Computed values

According to r2SCAN+rVV10, HfO2 (monoclinic, P21/c) (epitaxially strained to the (011) plane of the polar phase at +3% biaxial strain, in its own lowest-energy orientation) (remark: not checked against measurements) has a ⟨ε^S⟩, static relative permittivity of 19.1, a static permittivity normal to the film (at fixed strain, with its long axis at about 45° to the film's normal, its twofold axis in the film's plane and the normal within its obtuse angle) of 19.8, a tr(ε∞)/3 of 4.76, a minimum principal static dielectric constant (clamped, constant strain) of 16.2, a second-largest principal static permittivity at constant strain of 20.3 and a maximum principal value of the clamped static dielectric tensor (constant strain) of 20.7.
At the transition-state theory on ωB97M-V//r2SCAN+rVV10 level, the reaction [C4H12NSi]* + Ru(acac)2(CO)2 → [C4H12NSi]Ru(acac)2(CO)* + CO (Ru(acac)2(CO)2 = bis(acetylacetonato)dicarbonylruthenium) at a full inhibitor layer of bis(dimethylamino)dimethylsilane (bound by SiMe2(NMe2)2 + H* → SiC4H12N* + C2H7N; 2.1 per nm²) on a-SiO2 with a surface OH coverage of 4.1 per nm² (at a gas pressure of 10 Pa, in a 1.45 nm² simulation cell) (remark: not checked against measurements; one patch of a glass that a learned potential made; the slab has a lower form; with estimated vibrations) shows an Ea(from adsorbed state, 250 °C) in the Arrhenius rate law of 1.81 eV, a base-10 logarithm of the unimolecular rate constant from the adsorbed state in s⁻¹ at 250 °C of -6.4, a log10 of the reverse rate constant in s⁻¹ at 250 °C of 0.1 and a log10 of the reactive sticking coefficient at 250 °C of -17.8.
According to RPBE//r2SCAN+rVV10, the reaction Al(NMe2)2* + F* + HNMe2(g) → Al(NMe2)3* + HF(g) at the added Al atom (originally bonded to 5 F) on α-AlF3(01-12) carrying one AlF3 adspecies (surface area of 1.92 nm² per cell) (remark: not checked against measurements) has an energy of reaction for ligand uptake of 1.63 eV.
At the PBEsol on r2SCAN geometries level, vacancy-mediated migration of Ti in ruthenium metal (P63/mmc) (on the Ru sublattice, in a pair with one Ru vacancy) (remark: not checked against measurements) shows an Em (3D) of 2.34 eV, a maximum saddle-point energy of the dopant-moving jumps, with the lowest dopant–vacancy pair as zero of 0.73 eV and a solute–vacancy binding enthalpy at 0 K (positive when the pair is bound) of 0.10 eV.
According to PBE0-D3(BJ), gaseous WO2(NEtMe)2 has a magnitude of the dipole moment of 5.10 D, a HOMO eigenvalue of -6.58 eV, a computed frontier orbital energy gap of 5.77 eV, a ZPE correction to the electronic energy of 598.0 kJ mol⁻¹, a standard molar entropy at 298 K of 528 J/(mol K) and a harmonic wavenumber of the most intense infrared absorption of 3009 cm-1.
At the HSE06 on r2SCAN geometries level, Si substituting for Ga at a mixed (a+c) threading dislocation in gallium(III) nitride (P63mc) (Burgers vector b = 1/3⟨11-23⟩, ξ ∥ [0001], glide plane (1-100), most stable core structure found, defect spacing of 10.4 Å along the dislocation line) (remark: the same calculation in r2SCAN missed its lab check in Si; the core shifts or is rebuilt, so it depends on the defects' spacing; may not be converged with the cell's size; the clean core glided as it trapped holes) shows a defect–dislocation interaction energy, attraction counted as positive, Fermi energy 1 eV above the valence band edge of 1.02 eV and a defect–dislocation interaction energy, attraction counted as positive, Fermi energy 2.79 eV above the valence band edge of 1.64 eV.
At the DFT-r2SCAN level, an O atom (bonded to 1 In and 3 Zn; 3.87 Å from the defect) at interstitial H (charge +1; as a hydroxyl; nearest metals Zn at 2.4 Å, Zn at 2.5 Å, Zn at 2.5 Å, Zn at 2.6 Å and Zn at 2.7 Å) in a-In-Zn-O (cation ratio In:Zn = 1:5) (remark: not checked against measurements; a learned potential made the glass; includes a lasting rearrangement of the glass; without the cell's charged background, about 0.2 eV higher per unit of positive charge; with the core hole its sign may differ) shows a ΔEB(O 1s, initial state) with respect to the pristine-film O average of 0.24 eV and an initial-state ΔBE(O 1s) vs. the same atom without the defect of 0.07 eV.
At the rev-vdW-DF2 level, the reaction SiCl2F2* → SiClF2* + Cl* on Si-terminated NbSi2(10-12) (remark: not checked against measurements) shows a ΔEr (each adsorbed species calculated separately) of -1.07 eV.
At the LC-ωPBE level, a C dangling bond (backed by three C, a C on a Si site of the top layer) near the interface of SiO2 on the polar faces of 4H-SiC (model 4) (0.9 Å into the 4H-SiC from interface 1, the Si face, (0001), of 4H-SiC against SiO2, total charge 0, reaction: C• + H2S → C-SH + H) (remark: one path at one site in one model; the released atom ends up bonded, not free; not checked against measurements) shows an energy of the reaction-path starting point relative to the neutral dangling bond and H2S at infinite separation of 1.36 eV, a transition-state energy relative to the isolated neutral dangling bond and gas-phase H2S of 2.33 eV and a final-state energy on the reaction path, measured from the unreacted neutral dangling bond and isolated H2S of -0.24 eV.
At the PBE0-D3(BJ)//ωB97X-D3(BJ) level, the gas-phase ion-pair formation e⁻ + ZnEt(NEt2) → Zn(NEt2)⁻ + C2H5⁺ + e⁻ (remark: not checked against measurements) shows a thermochemical reaction threshold ΔE(0 K) of 9.80 eV.
According to PBEsol + SOC + Landauer transport, the asymmetric 26.5° grain boundary (7 -12 4)/(-13 -6 2) (Σ19) in fcc Ir (remark: the same calculation in r2SCAN missed its lab check) has a RA product of 0.630 fΩ m², an average electron reflection coefficient, incident from the (7 -12 4) grain of 54.6 %, an average electron reflection coefficient, incident from the (-13 -6 2) grain of 55.3 % and an area-normalized Landauer conductance of 0.8720 ×10¹⁵ S/m².
According to DFT-r2SCAN, an ordered alloy with gallium at a site fraction x = 1/6 on the aluminum sublattice of aluminum nitride (P63mc) (wurtzite phase, neutral Al5GaN6 cell with P31m symmetry, under uniaxial tensile stress in the [0001] direction) has an interatomic distance of the most elongated Ga-N neighbor pair at 0% strain in tension of 1.966 Å, an interatomic distance of the most elongated Ga-N neighbor pair at 1% strain in tension of 1.975 Å, an interatomic distance of the most elongated Ga-N neighbor pair at 2.5% strain in tension of 1.991 Å, an interatomic distance of the most elongated Ga-N neighbor pair at 5% strain in tension of 2.023 Å, an interatomic distance of the most elongated Ga-N neighbor pair at 7.5% strain in tension of 2.063 Å and an interatomic distance of the most elongated Ga-N neighbor pair at 10% strain in tension of 2.119 Å.